Relaxed structures from a DFT study of In on Ge's site next to S on Ge's site in Ge (Fd-3m)

They can include metastable forms and reference structures, such as a clean host or a free molecule. Learned potentials proposed many of the starting structures, and made any amorphous part.

A periodic cell (Ge254InS, net moment 1 μB), relaxed in r2SCAN:
256
Lattice="-11.352 11.352 11.352 11.352 -11.352 11.352 11.352 11.352 -11.352" pbc="T T T"
Ge 8.51 14.163 -8.51
Ge 9.971 9.899 -7.101
Ge 7.134 12.668 -7.134
Ge 5.678 8.499 -5.679
Ge 11.374 8.493 -5.677
Ge 8.564 11.321 -5.702
In 5.661 14.176 -5.662
Ge 12.771 4.256 -4.257
Ge 4.257 7.086 -4.258
Ge 9.934 7.094 -4.261
Ge 7.116 9.927 -4.292
S 4.123 12.638 -4.124
Ge 14.191 2.839 -2.837
Ge 5.675 5.671 -2.836
Ge 11.35 5.677 -2.84
Ge 2.839 8.503 -2.839
Ge 8.512 8.514 -2.833
Ge 5.736 11.295 -2.781
Ge 2.781 14.25 -2.781
Ge 1.421 1.419 -1.421
Ge 7.093 1.419 -1.419
Ge 12.77 1.42 -1.421
Ge 18.448 1.419 -1.419
Ge 4.254 4.255 -1.417
Ge 9.918 4.258 -1.435
Ge 15.608 4.258 -1.419
Ge 1.414 7.091 -1.414
Ge 7.092 7.092 -1.42
Ge 12.769 7.098 -1.424
Ge 4.245 9.917 -1.402
Ge 9.934 9.936 -1.422
Ge 1.402 12.76 -1.402
Ge 7.116 12.807 -1.413
Ge 4.292 15.631 -1.413
Ge 1.421 18.449 -1.422
Ge 2.839 0.001 -0.002
Ge 8.514 0.002 0.002
Ge 14.192 0.003 -0.001
Ge 0.003 2.835 -0.003
Ge 5.675 2.837 0
Ge 11.33 2.839 -0.023
Ge 17.029 2.839 -0.001
Ge 2.834 5.673 0.003
Ge 8.511 5.675 -0.002
Ge 14.187 5.681 -0.006
Ge -0.004 8.51 0.004
Ge 5.681 8.506 0.008
Ge 11.351 8.516 -0.002
Ge 8.513 11.347 0
Ge 2.839 11.353 0.011
Ge -0.008 14.196 0.008
Ge 5.678 14.193 0.016
Ge 2.833 17.027 0
Ge 0.001 19.866 -0.002
Ge 7.095 -1.403 1.433
Ge 12.773 -1.416 1.418
Ge -1.413 1.418 1.413
Ge 4.255 1.42 1.42
Ge 9.931 1.423 1.418
Ge 15.61 1.421 1.417
Ge 18.437 4.248 1.437
Ge 1.412 4.256 1.423
Ge 7.092 4.258 1.418
Ge 12.737 4.263 1.381
Ge -1.425 7.09 1.424
Ge 4.251 7.091 1.423
Ge 9.927 7.099 1.415
Ge 1.414 9.929 1.423
Ge 7.092 9.935 1.422
Ge -1.423 12.766 1.423
Ge 4.257 12.772 1.428
Ge 1.42 15.607 1.422
Ge -1.415 18.441 1.415
Ge 2.84 -2.84 2.837
Ge 8.512 -2.836 2.84
Ge 14.185 -2.838 2.839
Ge 0.005 -0.003 2.833
Ge 5.673 0.008 2.846
Ge 11.352 -0.005 2.839
Ge 17.054 -0.03 2.788
Ge 2.836 2.839 2.837
Ge 8.511 2.839 2.837
Ge 14.159 2.864 2.788
Ge -0.013 5.668 2.846
Ge 5.675 5.675 2.839
Ge 11.348 5.683 2.831
Ge 17.001 5.673 2.842
Ge -2.847 8.502 2.846
Ge 2.834 8.511 2.841
Ge 8.511 8.516 2.839
Ge -0.004 11.349 2.841
Ge 5.675 11.351 2.844
Ge -2.839 14.189 2.839
Ge 2.836 14.19 2.844
Ge 0.002 17.026 2.839
Ge -2.831 19.862 2.831
Ge 15.644 -1.425 4.236
Ge 12.764 1.455 4.235
Ge 9.927 4.266 4.249
Ge 15.505 4.296 4.218
Ge -4.249 18.441 4.249
Ge 7.095 -4.256 4.26
Ge 12.772 -4.26 4.259
Ge 4.256 -1.419 4.258
Ge 9.93 -1.417 4.259
Ge 1.418 1.419 4.256
Ge 7.092 1.424 4.26
Ge -1.438 4.248 4.266
Ge 4.254 4.257 4.257
Ge -4.267 7.077 4.266
Ge 1.412 7.092 4.258
Ge 7.092 7.096 4.257
Ge 12.737 7.133 4.251
Ge -1.423 9.926 4.258
Ge 4.254 9.931 4.26
Ge 9.918 9.949 4.257
Ge -4.257 12.768 4.257
Ge 1.417 12.768 4.26
Ge 7.091 12.776 4.259
Ge -1.418 15.606 4.257
Ge 4.262 15.606 4.259
Ge 1.434 18.433 4.257
Ge 14.132 -0.057 5.615
Ge 14.159 5.726 5.65
Ge 8.513 -5.677 5.677
Ge 5.674 -2.838 5.677
Ge 11.344 -2.846 5.67
Ge 2.837 0.001 5.675
Ge 8.508 -0.001 5.676
Ge 0 2.839 5.675
Ge 5.673 2.838 5.676
Ge 11.336 2.841 5.673
Ge -2.842 5.673 5.703
Ge 2.836 5.677 5.675
Ge 8.511 5.678 5.675
Ge -5.675 8.515 5.675
Ge 0.003 8.518 5.679
Ge 5.675 8.514 5.677
Ge 11.33 8.537 5.675
Ge -2.838 11.35 5.675
Ge 2.84 11.354 5.678
Ge 8.506 11.36 5.678
Ge -5.676 14.187 5.676
Ge -0.001 14.189 5.677
Ge 5.676 14.19 5.679
Ge -2.837 17.025 5.675
Ge 2.846 17.02 5.678
Ge 7.095 -7.095 7.098
Ge 12.769 -7.097 7.098
Ge 4.258 -4.258 7.097
Ge 9.929 -4.261 7.1
Ge 1.421 -1.419 7.094
Ge 7.092 -1.421 7.098
Ge 12.754 -1.435 7.106
Ge -1.417 1.421 7.093
Ge 4.255 1.42 7.094
Ge 9.923 1.42 7.094
Ge 1.418 4.258 7.096
Ge 7.092 4.254 7.09
Ge 12.765 4.278 7.06
Ge -7.094 7.097 7.093
Ge -1.413 7.101 7.096
Ge 4.255 7.094 7.094
Ge 9.931 7.096 7.091
Ge -4.256 9.933 7.096
Ge 1.421 9.936 7.095
Ge 7.093 9.933 7.095
Ge -7.095 12.769 7.094
Ge -1.42 12.77 7.094
Ge 4.257 12.772 7.097
Ge -4.261 15.607 7.09
Ge -4.218 4.296 7.199
Ge 8.514 -8.513 8.516
Ge 5.677 -5.675 8.516
Ge 11.348 -5.679 8.517
Ge 2.839 -2.836 8.513
Ge 8.51 -2.841 8.517
Ge 0.001 0.003 8.512
Ge 5.674 0.002 8.512
Ge 11.341 0.002 8.513
Ge 2.837 2.839 8.513
Ge 8.508 2.838 8.516
Ge -2.788 2.864 8.545
Ge -5.65 5.726 8.545
Ge 0.005 5.681 8.517
Ge 5.673 5.668 8.506
Ge 11.352 5.675 8.519
Ge -8.512 8.516 8.511
Ge -2.833 8.52 8.517
Ge 2.839 8.516 8.513
Ge 8.514 8.512 8.512
Ge -5.676 11.351 8.513
Ge 0.002 11.354 8.513
Ge 5.676 11.353 8.515
Ge -8.512 14.188 8.512
Ge -2.846 14.188 8.506
Ge 9.929 -7.096 9.94
Ge 7.094 -4.26 9.94
Ge 4.257 -1.416 9.931
Ge 9.929 -1.423 9.938
Ge 1.421 1.42 9.934
Ge 7.092 1.416 9.935
Ge 4.256 4.256 9.933
Ge 9.93 4.255 9.931
Ge 1.424 7.098 9.935
Ge 7.095 7.081 9.917
Ge -7.094 9.936 9.934
Ge -1.416 9.939 9.935
Ge 4.258 9.933 9.931
Ge 9.936 9.932 9.928
Ge -1.381 4.263 9.967
Ge -4.251 7.133 9.967
Ge 5.672 -2.834 11.348
Ge 2.839 0.002 11.35
Ge 8.512 5.674 11.35
Ge 5.676 8.493 11.329
Ge 8.519 11.349 11.346
Ge 8.505 -5.684 11.364
Ge 8.51 -0.003 11.355
Ge 0.022 2.839 11.373
Ge 5.674 2.837 11.352
Ge -2.831 5.683 11.356
Ge 2.84 5.677 11.354
Ge -5.676 8.537 11.373
Ge 0.001 8.516 11.352
Ge 7.1 9.899 12.733
Ge 4.255 -4.251 12.765
Ge 1.417 -1.413 12.768
Ge 7.094 -1.426 12.775
Ge -1.418 1.423 12.773
Ge 4.258 1.418 12.772
Ge -4.249 4.266 12.777
Ge 1.434 4.258 12.785
Ge 7.095 4.254 12.77
Ge -7.091 7.096 12.772
Ge -1.415 7.099 12.777
Ge 4.261 7.094 12.77
Ge -9.928 9.932 12.768
Ge 2.835 -2.832 14.185
Ge -0.002 0.002 14.189
Ge 5.677 -0.002 14.189
Ge -2.837 2.839 14.193
Ge 2.846 2.836 14.198
Ge -5.675 5.678 14.193
Ge 0.002 5.675 14.192
Ge 5.677 5.674 14.189
Ge 4.256 -1.419 15.608
Ge 1.419 1.419 15.61
Ge -1.418 4.258 15.612
Ge 4.262 4.255 15.612
Ge 2.839 -0.001 17.027
Ge -0.001 2.837 17.029
Ge 2.836 5.671 17.028
Ge 1.418 -1.416 18.446
Ge -1.42 1.42 18.449
Ge 0.002 0.001 19.865

A periodic cell (Ge254InS, charge -1), relaxed in r2SCAN:
256
Lattice="-11.352 11.352 11.352 11.352 -11.352 11.352 11.352 11.352 -11.352" pbc="T T T"
Ge 7.16 12.711 -7.16
Ge 9.962 9.903 -7.096
Ge 5.688 8.483 -5.689
Ge 11.375 8.492 -5.677
Ge 8.542 11.321 -5.704
In 5.679 14.218 -5.679
S 4.752 11.991 -4.753
Ge 4.263 7.079 -4.263
Ge 9.97 7.054 -4.265
Ge 7.179 9.843 -4.279
Ge 9.922 12.766 -4.262
Ge 4.253 18.438 -4.254
Ge 3.024 14.092 -3.024
Ge 14.198 2.834 -2.834
Ge 19.861 2.837 -2.835
Ge 5.677 5.667 -2.834
Ge 11.372 5.651 -2.834
Ge 2.836 8.484 -2.836
Ge 8.57 8.454 -2.835
Ge 5.759 11.19 -2.815
Ge 11.346 11.353 -2.84
Ge 2.836 19.862 -2.836
Ge 1.484 12.89 -1.484
Ge 7.1 1.417 -1.409
Ge 12.772 1.42 -1.416
Ge 18.442 1.42 -1.414
Ge 4.256 4.252 -1.414
Ge 9.921 4.252 -1.427
Ge 15.61 4.259 -1.414
Ge 1.41 7.083 -1.41
Ge 7.1 7.087 -1.419
Ge 12.77 7.096 -1.418
Ge 4.209 9.921 -1.397
Ge 9.931 9.93 -1.421
Ge 7.049 12.819 -1.443
Ge 4.163 15.616 -1.446
Ge 1.41 18.454 -1.41
Ge 2.84 0.001 0.001
Ge 8.526 0.003 0.017
Ge 14.192 0.001 0.006
Ge 0.019 2.836 -0.019
Ge 5.678 2.836 0.007
Ge 11.336 2.838 -0.012
Ge 17.026 2.839 0.008
Ge 2.834 5.669 0.007
Ge 8.511 5.671 0.005
Ge 14.187 5.679 0.004
Ge -0.004 8.516 0.003
Ge 5.676 8.514 -0.004
Ge 11.35 8.517 0.004
Ge 2.8 11.401 -0.024
Ge 8.475 11.354 -0.033
Ge 0.01 14.188 -0.01
Ge 5.624 14.239 -0.02
Ge 2.837 17.05 0.017
Ge -0.002 19.874 0.002
Ge 1.423 -1.418 1.422
Ge 7.097 -1.4 1.44
Ge 12.773 -1.422 1.42
Ge -1.389 1.416 1.388
Ge 4.256 1.419 1.424
Ge 9.953 1.419 1.441
Ge 15.613 1.414 1.429
Ge 18.438 4.25 1.443
Ge 1.411 4.255 1.427
Ge 7.1 4.251 1.428
Ge 12.741 4.259 1.397
Ge -1.423 7.093 1.423
Ge 4.255 7.093 1.417
Ge 9.929 7.096 1.42
Ge 1.42 9.947 1.406
Ge 7.085 9.938 1.417
Ge -1.414 12.778 1.414
Ge 4.254 12.777 1.406
Ge 9.911 12.771 1.398
Ge 1.414 15.618 1.415
Ge 7.082 15.613 1.407
Ge -1.416 18.442 1.416
Ge 2.843 -2.828 2.849
Ge 8.517 -2.833 2.844
Ge 0.005 -0.003 2.835
Ge 17.056 -0.031 2.81
Ge -2.806 2.807 2.805
Ge 2.835 2.837 2.842
Ge 14.163 2.856 2.806
Ge -0.014 5.671 2.85
Ge 5.677 5.676 2.839
Ge 11.349 5.685 2.842
Ge -2.848 8.501 2.848
Ge 2.834 8.521 2.828
Ge 8.507 8.519 2.834
Ge -0.006 11.35 2.834
Ge 5.665 11.359 2.832
Ge 11.334 11.355 2.825
Ge -2.836 14.182 2.836
Ge 2.834 14.193 2.83
Ge 8.5 14.192 2.826
Ge 0.002 17.024 2.841
Ge -2.833 19.857 2.833
Ge 5.677 0.013 2.855
Ge 11.384 0.002 2.876
Ge 8.526 2.84 2.852
Ge 16.993 5.668 2.858
Ge 15.631 -1.509 4.172
Ge 15.472 4.316 4.24
Ge -4.246 18.422 4.246
Ge 7.094 -4.255 4.259
Ge 4.256 -1.41 4.268
Ge 9.935 -1.414 4.266
Ge 1.414 1.42 4.261
Ge 7.1 1.426 4.268
Ge 12.794 1.467 4.302
Ge -1.443 4.25 4.265
Ge 4.255 4.259 4.258
Ge 9.945 4.261 4.27
Ge -4.272 7.081 4.271
Ge 1.415 7.099 4.251
Ge 7.093 7.097 4.258
Ge 12.738 7.133 4.264
Ge -1.423 9.929 4.255
Ge 4.254 9.934 4.253
Ge 9.912 9.952 4.255
Ge -4.256 12.769 4.256
Ge 1.42 12.769 4.251
Ge 7.084 12.778 4.251
Ge -1.415 15.6 4.254
Ge 4.258 15.607 4.251
Ge 1.434 18.436 4.256
Ge 14.167 -0.162 5.593
Ge 8.513 -5.676 5.675
Ge 5.678 -2.835 5.68
Ge 11.355 -2.838 5.676
Ge 2.835 0.004 5.682
Ge 8.52 0.007 5.687
Ge -0.009 2.839 5.677
Ge 5.677 2.843 5.678
Ge 11.372 2.887 5.728
Ge -2.858 5.668 5.711
Ge 2.833 5.679 5.673
Ge 8.516 5.683 5.678
Ge 14.109 5.714 5.696
Ge -5.685 8.512 5.684
Ge 0.001 8.518 5.677
Ge 5.672 8.517 5.674
Ge 11.322 8.542 5.674
Ge -2.839 11.349 5.676
Ge 2.838 11.355 5.674
Ge 8.497 11.365 5.674
Ge -5.675 14.185 5.675
Ge 0.004 14.183 5.675
Ge 5.673 14.195 5.674
Ge -2.83 17.011 5.675
Ge 2.847 17.021 5.676
Ge 7.094 -7.093 7.097
Ge 4.259 -4.258 7.097
Ge 9.934 -4.259 7.096
Ge 1.418 -1.421 7.098
Ge 7.099 -1.418 7.098
Ge 12.749 -1.431 7.143
Ge 4.258 1.421 7.094
Ge 9.946 1.425 7.098
Ge 1.413 4.259 7.094
Ge 7.1 4.255 7.093
Ge -1.419 7.1 7.093
Ge 4.255 7.094 7.093
Ge 9.92 7.114 7.099
Ge -4.259 9.932 7.096
Ge 1.42 9.936 7.094
Ge 7.083 9.942 7.096
Ge 12.767 9.933 7.096
Ge -7.092 12.766 7.092
Ge -1.418 12.768 7.094
Ge 4.258 12.773 7.094
Ge 9.927 12.771 7.096
Ge -4.259 15.602 7.093
Ge 1.433 15.594 7.093
Ge -4.24 4.316 7.232
Ge 12.797 4.264 7.188
Ge 5.678 -5.673 8.519
Ge 11.345 -5.683 8.518
Ge 2.839 -2.838 8.515
Ge 8.523 -2.831 8.518
Ge 5.678 0.003 8.514
Ge 2.834 2.834 8.506
Ge 8.522 2.841 8.518
Ge -2.806 2.856 8.541
Ge -0.004 5.679 8.516
Ge 5.676 5.669 8.504
Ge 11.335 5.698 8.515
Ge -2.84 8.517 8.519
Ge 2.836 8.514 8.513
Ge 8.502 8.524 8.508
Ge -5.674 11.35 8.52
Ge 0.003 11.353 8.516
Ge 5.669 11.356 8.517
Ge -8.507 14.187 8.506
Ge -2.843 14.184 8.51
Ge 11.375 0.049 8.551
Ge -5.696 5.714 8.595
Ge 9.925 -7.097 9.941
Ge 7.1 -4.253 9.936
Ge 4.258 -1.416 9.931
Ge 9.946 -1.405 9.932
Ge 1.416 1.42 9.931
Ge 7.101 1.417 9.932
Ge 4.258 4.242 9.919
Ge 9.937 4.266 9.938
Ge 1.418 7.096 9.933
Ge 7.096 7.084 9.918
Ge -7.096 9.933 9.936
Ge -1.42 9.937 9.933
Ge 4.254 9.931 9.933
Ge 9.93 9.934 9.929
Ge -9.921 12.77 9.921
Ge -1.397 4.259 9.963
Ge -4.265 7.133 9.965
Ge 2.836 0.001 11.349
Ge 5.677 2.831 11.348
Ge 2.834 5.651 11.331
Ge 8.511 5.673 11.35
Ge 5.677 8.492 11.328
Ge 8.516 11.349 11.347
Ge 8.502 -5.681 11.366
Ge 5.675 -2.834 11.351
Ge 8.517 -0.001 11.357
Ge 0.012 2.838 11.367
Ge -2.842 5.685 11.354
Ge -5.675 8.542 11.382
Ge -0.005 8.517 11.354
Ge 4.264 7.054 12.733
Ge 7.096 9.903 12.742
Ge 4.259 -4.252 12.771
Ge 1.418 -1.415 12.772
Ge 7.096 -1.423 12.774
Ge 4.258 1.416 12.77
Ge 7.098 4.248 12.767
Ge 1.427 4.252 12.782
Ge -7.099 7.114 12.784
Ge -1.42 7.096 12.775
Ge 2.835 8.454 14.133
Ge 2.832 -2.835 14.192
Ge 5.675 -0.003 14.191
Ge 2.842 2.832 14.195
Ge -5.678 5.683 14.188
Ge -0.005 5.671 14.193
Ge 5.677 5.659 14.182
Ge 4.255 -1.42 15.61
Ge 1.409 1.417 15.603
Ge 4.258 4.25 15.611
Ge -1.428 4.251 15.604
Ge 1.419 7.087 15.604
Ge 2.832 -0.002 17.025
Ge -0.007 2.836 17.025
Ge 2.834 5.667 17.026
Ge 1.414 4.252 18.448
Ge -0.001 0.001 19.864
